Simulation summary

1. Ge(100)-(2×1), with one OH and one H on each dimer, and every OH on the same side of the row, band of the Ge-H stretch of GeH bonded to three Ge (3 modes per cell) at the reacting site after the step O-H* + HfCl4 → O-HfCl3* + HCl, 1.3 nm² cell: r²SCAN+rVV10 (remark: the product may have lower forms) min. harmonic freq. in the band 2095 cm-1, highest harmonic frequency in the band 2106 cm-1
2. two H trapped at one O vacancy in amorphous In–Ga–Zn–O with an In:Ga:Zn cation ratio of 4:2:3, site-averaged: r²SCAN (remark: a learned potential made the glass; not checked against measurements; in r2SCAN it would probably ionise first at some sites) smallest activation energy for an elementary H jump between metal cations, charge state 0 0.63 eV
3. hydroxylated monoclinic HfO2(-111) surface (2.3 terminal OH/nm², 2.3 bridging OH/nm²), surface O atom (bonded to H and Hf, and to Sn of the adsorbate; 0.1 Å above the adsorbate-free surface's top heavy atom) beside reacted Sn(NMe2)4 (turned into C8H25N4Sn (with H from the slab, on Hf and O)), adsorbed at an areal density of 0.76/nm²: r²SCAN on r²SCAN+rVV10 geometries (remark: other products may be lower) ground-state partial charge on O from Bader analysis -1.29 e, O Bader charge (core-hole state, incl. hole charge) -0.82 e
4. freestanding 4-cation-layer (-201) slab cleaved from bulk C2/m β-Ga2O3, clean slab, indexed to a 12.2 × 3.0 × 5.8 Å bulk cell: one-shot HSE06 on r²SCAN+rVV10 orbitals and geometries (remark: not checked against measurements; the film left that phase as it relaxed, and what it became depends on the search; the k-mesh can miss a band edge) ionization energy averaged over both surfaces 8.85 eV, depth of the conduction band minimum below the vacuum level, averaged over both faces 4.50 eV, computed electronic band gap (counting any surface states) 4.35 eV
5. XeF2 adsorbed on bare Ir(111), coverage 0.98 per nm², reacted: split into Xe (on Ir) and 2 × F (on Ir), 2 Xe-F bonds opened: r²SCAN+rVV10 nonlocal correlation contribution to the adsorption energy (dispersion) -0.38 eV
6. H-covered Si0.5Ge0.5(100) surface (2×1, 1 H on each dimer atom), etch step (*Si)SiF3 + HF(g) → *SiH + SiF4(g) (HF breaking the last Si-Si back bond; once the site has reacted with 2 HF), Si site with initial bond lengths Si–F 1.58, 1.59, 1.59 Å and Si–Si 2.33 Å, 2.33 Å bond cleaved, 1.22 nm² cell: r²SCAN+rVV10 (remark: its k-points omit Γ, so the gap may be too wide; may include the relief of strain in an etched pit; one random arrangement of the alloy) computed thin-slab band gap including surface states after the reaction step and removal of any gaseous product 1.82 eV
7. normal-density amorphous SiO2 prepared by bond switching with a single Li interstitial, E_F at midgap: DD-PBE0 on r²SCAN geometries (remark: not checked against measurements; the glass is a bond-switching model) thermodynamically stable charge state 1 e
8. clean W(110), dicarbonyl(methylcyclopentadienyl)(nitrosyl)molybdenum adsorbed on a full inhibitor layer of aniline (bound by aniline → C6H6N* + ½ H2; 2.0 per nm²), less one molecule per cell,, 1.48 nm² of surface per supercell: transition-state theory on rev-vdW-DF2//r²SCAN+rVV10 (remark: not checked against measurements; the adsorbed molecule has taken so much charge that it has all but reacted; with estimated vibrations) activation energy for molecular desorption from the Arrhenius equation at 250 °C 5.60 eV, base-10 logarithm of the rate constant for desorption of the intact molecule in s⁻¹ at 150 °C -44.6, base-10 logarithm of the rate constant for desorption of the intact molecule in s⁻¹ at 250 °C -31.8, base-10 logarithm of the rate constant for desorption of the intact molecule in s⁻¹ at 350 °C -23.2
9. O out-diffusion at the Al/Co-terminated CoAl(110) surface, 1.5 × 10¹⁴ O atoms/cm², migration from the most favorable site 2.15–4.3 Å deep to the most favorable one no deeper than 2.15 Å: RPBE + harmonic transition-state theory on rescaled rev-vdW-DF2 geometries and vibrations (remark: not checked against measurements; almost no barrier, so only a formal rate) rate constant at 200 °C expressed as log₁₀(k/s⁻¹) 12.9, rate constant at 300 °C expressed as log₁₀(k/s⁻¹) 12.9, rate constant at 400 °C expressed as log₁₀(k/s⁻¹) 12.9
10. Mo_5 cluster on the clean RuO2(110) surface, unreacted with the surface: r²SCAN+rVV10 (remark: this method missed its lab check; a larger cell may hold a lower, longer shape; rests on an intact structure that is metastable against reacting with the surface; the slab's magnetism may be an artefact) energy of the heaped or upright form less the flat-lying form -0.48 eV
11. a-In–Ga–Zn–O with cation ratio In:Ga:Zn = 10:1:1, In atom (neighbours O at 2.15, 2.18, 2.20, 2.20, 2.28 and 2.32 Å; nearest metal In at 3.18 Å; 3.63 Å from the defect) at interstitial H (charge +1; as a hydroxyl; nearest metals In at 2.5 Å, In at 2.6 Å, In at 2.6 Å, In at 2.9 Å and In at 3.1 Å): r²SCAN (remark: such values missed their lab check, which had only other elements; a learned potential made the glass; the sign means little, as η is near 1) C_Q (e²qQ/h) of ¹¹⁵In -108 MHz, quadrupolar asymmetry 0.93
12. clean Ru(0001), reaction Hf(NMe2)4 → Hf(NMe2)3* + NMe2* (Hf(NMe2)4 = tetrakis(dimethylamido)hafnium) at a full inhibitor layer of 1-hexyne (bound by BuCCH → C6H9* + ½ H2; 6.3 per nm²), surface cell area 1.57 nm², p = 10 Pa: transition-state theory on rev-vdW-DF2//r²SCAN+rVV10 (remark: not checked against measurements; a structure isn't fully relaxed; a surface atom is drawn up, over an unknown barrier; from a constrained structure, not a true saddle; the final products' energy is unknown; with estimated vibrations) log10(net TOF / s⁻¹) at 150 °C, without competing reactions -103.2, log10(net TOF / s⁻¹) at 250 °C, without competing reactions -84.8, log10(net TOF / s⁻¹) at 350 °C, without competing reactions -72.2
13. Si–N bond cleavage by aqueous NH2O⁻ in the silicon nitride cluster model Si(NHSiH3)2(OH)-NHSiH3, microsolvated by 3 extra waters, 1 mol/L etchant, associative route: ωB97M-V/SMD//B3LYP-D4 (remark: this method missed its lab check; the change with temperature is unreliable; ωB97M-V's Si-N barriers are far below those from measured etch rates) Gibbs free energy of activation ΔG‡ at 80 °C for the greatest climb from the reactants or any previously reached minimum 51.5 kJ mol⁻¹, log10 of the pseudo-first-order Eyring rate constant per bond in s⁻¹ at 80 °C and 1 mol/L etchant 5.3
14. (2×1) Si(100) with H on every dimer atom, one each, etch step F2(g) → F (on a further Si) + F (on its neighbour Si), with the surface's Si-Si parted (the first reaction of F2 near the Si-Si dimer bond of (*Si)2(*SiH)SiH; doped with P; P in place of a subsurface Si, two bonds from the site), periodic surface cell, 1.18 nm² in area: r²SCAN+rVV10 (remark: not checked against measurements; the path was followed in a higher electronic state) reaction energy relative to the separated reactants -6.09 eV
15. CrO2F2 crystal, layered crystal, P21/c, 4 formula units in the primitive cell: rev-vdW-DF2 (remark: the volume may be wrong, to judge by measurements; the crystal's bond lengths may be wrong, to judge by measurements) ρ 2.756 g cm⁻³, lattice parameter (unique axis) 5.178 Å, lowest optical phonon frequency at Γ 17 cm-1
16. N on O's site in amorphous InGaZnO4, at an O site originally bonded to Zn at 1.97 Å, In at 2.06 Å, In at 2.20 Å, In at 2.21 Å: DD-PBE0 (remark: a learned potential made the glass; not checked against measurements, and a related check on crystals missed; a single hole may be bound too weakly; one site in one model) effective correlation energy U 0.60 eV
17. SiO2 on the {0001} faces of 4H-SiC (structural model 4), O atom (bonded to 2 Si at 1.64 to 1.65 Å with an angle of 130°; 2.8 Å from the defect's centre; 0.8 Å into the amorphous SiO2 from the interface at the Si face (0001) of 4H-SiC) at a C dangling bond (backed by three C, a C on a Si site of the top layer) with added OH (charge 0; 0.2 Å into the amorphous SiO2 from the interface at the Si face (0001) of 4H-SiC) in a stack: r²SCAN ΔSCF on HSE06 geometries (remark: atoms' shifts narrowly missed their lab check; one small model of the interface) O 1s core-level shift relative to the same atom in the defect-free structure 0.15 eV
18. H at the coincidence interface of Rh(111) with Ti(0001), one solute atom per 1.00 nm², matched at 16:13 surface cells, rotated by 13.9°, Ti strained by 1.6% and 1.6%: RPBE (remark: the same calculation in r2SCAN missed its lab check; an idealized interface, with no sites tried inside the Ti; the conductor would break within itself first) Rice-Wang strengthening energy per solute atom (positive = strengthening, negative = embrittling), solute remaining on the Ti surface -0.46 eV
19. SiON wet-etch step in which HF and H3O⁺ jointly cleave the Si-O bond of the model cluster Si(NH2)(OH)2-OSiH3 in water, 3 additional explicit water molecules, 1 M preassociated etchant, associative pathway: ωB97M-V/SMD//B3LYP-D4 (remark: this method missed its lab check; probably overstates the barrier, as another protonated group would leave first) Gibbs free energy of activation ΔG‡ at 25 °C for the greatest climb from the reactants or any previously reached minimum 44.2 kJ mol⁻¹, log10 of the Eyring rate constant per bond (s⁻¹) at 25 °C and 1 M preassociated etchant 5.1
20. gas-phase reaction Ge(OEt)4 + H2S → Ge(OEt)3(SH) + EtOH: ωB97M-V//PBE0-D3(BJ) (remark: not checked against measurements; the barrier from the reactants' complex may be much higher) apparent enthalpy barrier of the single step at 298 K, relative to infinitely separated reactants 73.8 kJ mol⁻¹, G_TS − ΣG(separated reactants) at 298 K and 1 bar, one step 122 kJ mol⁻¹, G_TS − ΣG(separated reactants) at 500 K and 1 bar, one step 155 kJ mol⁻¹, G_TS − ΣG(separated reactants) at 700 K and 1 bar, one step 187 kJ mol⁻¹
21. solid Mo(C5H8N2)2(C5H7N2)2(NtBu)2 (C5H8N2 has SMILES Cc1cc(C)[nH]n1, C5H7N2 has SMILES Cc1cc(C)[n-]n1), molecular crystal, space group Pc, 2 formula units per primitive cell: r²SCAN+rVV10//rev-vdW-DF2 (remark: the same calculation in rev-vdW-DF2 missed its lab check on differences between like compounds) static-lattice sublimation energy 181.5 kJ mol⁻¹, enthalpy of sublimation at 298 K, estimated as the static sublimation energy minus 2RT 176.6 kJ mol⁻¹
22. reaction of HF with Si(NH2)3–NHCH3 (model compound for SiCN) that cleaves the Si–N linkage in aqueous solution, microsolvated by 3 extra waters, 1 mol/L etchant, associative route: ωB97M-V/SMD//B3LYP-D4 (remark: this method missed its lab check; ωB97M-V's Si-N barriers are far below those from measured etch rates) gas-phase electronic contribution to ΔG‡ at 25 °C -24.3 kJ mol⁻¹, contribution of implicit solvation to the free energy of activation at 25 °C 55.2 kJ mol⁻¹, zero-point energy contribution to the Gibbs free energy of activation at 25 °C -6.9 kJ mol⁻¹, ΔH_therm contribution to ΔG‡(25 °C) 0.2 kJ mol⁻¹, activation entropy term −TΔS‡ at 25 °C -1.3 kJ mol⁻¹
23. gaseous La(acac)3, acac: acetylacetonato: PBE0-D3(BJ) La-O bond distance, center to ligand 2.400 Å, intrinsic atomic orbital charge on the central La 1.40 e, QTAIM charge on the central La 2.33 e
24. AlAs, aluminum-site germanium (GeAl), charge +1, atom: Al with 4 As at 2.45 to 2.49 Å, 4.0 Å from the defect: r²SCAN ΔSCF (remark: such values missed their lab check, which had only other elements) E_B(Al 2p) − E_B(Al 2p, perfect crystal) 0.33 eV, initial-state term of ΔE_B(Al 2p) (defective minus perfect crystal) 0.33 eV, core-hole screening component of the aluminum 2p XPS chemical shift vs. the defect-free crystal 0.00 eV